First-principles data

initially bare Cu(111), after adsorbing 1.5 F per nm², 0.66 nm² cell; RPBE//r²SCAN+rVV10 (remark: r2SCAN+rVV10 missed its lab check on level shifts); E<sub>vac</sub> − E<sub>F</sub> 4.87 eV; modification-induced work function change, ΔΦ 0.21 eV
Mo [Im-3m, cubic], self-supporting film (orientation (110), thickness 1.12 nm), slab of 5 atomic layers, ordered N adlayer (7.1 atoms/nm²) on the top surface; DFT-r2SCAN (remark: this method missed its lab check on elements' work functions); work function Φ averaged over both faces 5.09 eV
AlF* on Ru(0001), A = 1.02 nm²; rev-vdW-DF2 (remark: at best metastable in rev-vdW-DF2; lies above a mixture of thinner and denser layers in rev-vdW-DF2); work function at an adsorbate density of 12.8 nm⁻² 5.21 eV
C<sub>2</sub>H<sub>4</sub>* on Ir(111), A = 1.03 nm²; rev-vdW-DF2 (remark: a forced packing, past saturation); work function at an adsorbate density of 7.8 nm⁻² 4.45 eV; mean Bader partial charge summed over each adsorbate, at 7.8 adsorbates per square nanometer -0.20 e
acetylacetonate adlayer on the Co/Si-terminated CoSi<sub>2</sub>(110) slab, 1.21 nm² cell, acac: acetylacetonate; rev-vdW-DF2 (remark: the surface itself rearranges; at best metastable in rev-vdW-DF2; a forced packing, past saturation); work function at an adsorbate density of 5.8 nm⁻² 4.39 eV; mean Bader partial charge summed over each adsorbate, at 5.8 adsorbates per square nanometer -1.00 e